Simulation summary

Calculations on the anatase polymorph of TiO<sub>2</sub> with 1 O-site vacancy and substitution of 2 Ti by Sc per 16 formula units (lowest arrangement found, stress-free, space group Pm) with r2SCAN+rVV10 (remark: not checked against measurements) yield an average bond length at the Sc sites of 2.077 Å, a minimum Sc bond distance d<sub>min</sub> of 1.990 Å, an ECN of Sc of 5.6, a maximum scandium offset with respect to its site in the ideal structure of 0.05 Å, an average bond length at the Ti sites of 1.933 Å and a minimum Ti bond distance d<sub>min</sub> of 1.803 Å.